[r2SCAN] tetragonal Ni₄Ti₂ZrSb₄ [I4̄2m, tetragonal]: Sb 5s orbital occupancy per atom = 1.6, occupied Sb 5s band center relative to the valence band maximum = -9.68 eV, Sb 5p orbital occupancy per atom = 3.8, occupied Sb 5p band center relative to the valence band maximum = -3.05 eV
[r2SCAN] tetragonal InRh₄Mg₂Sc [P4/mmm, tetragonal]: Sc 3d orbital occupancy per atom = 1.8, centroid of the occupied Sc 3d PDOS (EF = 0) = -2.32 eV, Rh 4d orbital occupancy per atom = 8.6, centroid of the occupied Rh 4d PDOS (EF = 0) = -2.05 eV, In 5s orbital occupancy per atom = 1.2, centroid of the occupied In 5s PDOS (EF = 0) = -6.29 eV